compound	space group	system	functional	remark	result
K2ThBr6	P-31m	-	r2SCAN+D3(BJ)	-	formation enthalpy -2.2 eV/atom
CsCl-type CoSi	Pm-3m	(001)-plane biaxial strain: -2.25%	LDA	-	net spin moment 0.2 μ_B/atom
CuIn	P63/mmc	-	GGA-PBEsol	-	lowest optical phonon frequency at Γ (imaginary shown as negative) 106.2 cm⁻¹
Mg3BN3	P4/mmm	-	N12-SX	-	calculated lowest direct band-gap energy E_dir 1.655 eV
In2TaNbO8	P2	(010)-plane biaxial strain: -0.75%	GGA-PBEsol	-	lowest optical phonon frequency at Γ (imaginary shown as negative) 111.8 cm⁻¹; average high-frequency dielectric constant 5.131; orientationally averaged refractive index in the long-wavelength limit 2.265
Mg2Sc3AlO8	R-3m	-	GGA-PBEsol	doubtful	hole eff. mass (directional harmonic avg.) 1.137 m₀
MgHg2ZnSe4	P-42m	-	r²SCAN	without LO-TO splitting	highest Γ-point phonon frequency 283 cm⁻¹
YAgSSe	P21	-	PET-MAD-S 1.6 (machine-learned potential)	-	volume 23 A^3/atom